First-principles data

La3Ni2Ga3 [Cmcm] | r2SCAN | energy of formation -0.57 eV/atom
CsBi5S8 [C2/m] | AMSET without the carriers' screening of phonons (r2SCAN's bands fitted to HSE06's, with spin-orbit coupling) | mobility of electrons at 600 K by AMSET 14 cm²/(V s) | peak power factor with electrons at 600 K by AMSET 4.3 μW/(cm K²) | Seebeck coefficient with 10¹⁹ electrons per cm³ at 600 K by AMSET -334 μV/K | peak figure of merit with electrons at 600 K for an assumed lattice 0.23 | mobility of electrons at 600 K by AMSET along the second-best axis 10 cm²/(V s) | rate at which polar phonons scatter electrons in the pure crystal at 600 K 273.5 per ps
ZrSiO4 [I41/amd] | the Bethe-Salpeter equation (on r2SCAN's bands) | binding energy of the lowest singlet exciton by the Bethe-Salpeter equation 1.083 eV | height of the lowest singlet exciton above the lowest triplet 119.1 meV | separation of the lowest singlet from the first that isn't dark 0.000 meV
CdBeTe2 [I-42d] | HSE06 | calculated least direct gap 2.69 eV | density 5.58 g/cm³ | energy above competing phases 28 meV/atom
TiVB4 [P6/mmm] | linear response in r2SCAN | electron-phonon coupling λ 0.30
LaYO2(O2) [Cm] | HSE06 | volume 14.1 Å³/atom
Ti3ON [C2/m] | r2SCAN | density 5.16 g/cm³ | energy above competing phases 58 meV/atom | cohesive energy 6.28 eV/atom | states at Fermi level 0.57 per eV per atom
TlV3O9 [C2/c] | r2SCAN | net moment 0.00 μB/atom
clinopyroxene NaInGe2O6 | r2SCAN+rVV10 | net moment 0.00 μB/atom
Sr2CaBN3 [P4/mmm] | AMSET without the carriers' screening of phonons (r2SCAN's bands fitted to HSE06's, with spin-orbit coupling) | share of polar phonons in the pure crystal's scattering of holes at 900 K 98 % | ratio of the best axis's peak power factor with holes at 900 K by AMSET to the worst axis's at that doping 64.7 | peak power factor with holes at 900 K by AMSET along the best axis 5.8 μW/(cm K²) | conductivity with 10¹⁹ holes per cm³ at 900 K by AMSET 3 S/cm | mobility with 10¹⁹ holes per cm³ at 900 K by AMSET 2 cm²/(V s)
CdZnTeSe [R3m] | Boltzmann equation in r2SCAN+rVV10 | share of the lattice thermal conductivity that is tunnelling between modes at 300 K by the Boltzmann equation in r2SCAN 1.06 % | ratio of the lattice thermal conductivity in r2SCAN with dispersion forces at 300 K in the best direction to that in the worst 1.13 | lattice thermal conductivity in r2SCAN with dispersion forces at 300 K in the worst direction 6.23 W/(m K) | mean width of the phonons, as a share of their frequency, in r2SCAN with dispersion forces at 300 K 1.9 % | mean lattice thermal conductivity at 300 K by the Boltzmann equation in r2SCAN 6.76 W/(m K)
HoPt4B [P6/mmm] | r2SCAN | energy of formation -0.84 eV/atom
Ga2AlTe3 [C2/m] | r2SCAN | density 4.66 g/cm³ | energy above competing phases -1 meV/atom | cohesive energy 3.14 eV/atom
CaMn2F6 [P4_2/mnm] | r2SCAN+U | bulk modulus 86 GPa
Cu3PSe2S2 [Pmn2_1] | Boltzmann equation in r2SCAN | ratio of the best direction's lattice thermal conductivity to the worst's at 300 K by the Boltzmann equation in r2SCAN 1.37 | lattice thermal conductivity in its worst direction at 300 K by the Boltzmann equation in r2SCAN 2.20 W/(m K) | mean width of the phonons, as a share of their frequency, in r2SCAN at 300 K 3.5 % | mean lattice thermal conductivity at 300 K by the Boltzmann equation in r2SCAN 2.61 W/(m K)
V2O5 [Pnma] | HSE06+D3 | net moment 0.00 μB/atom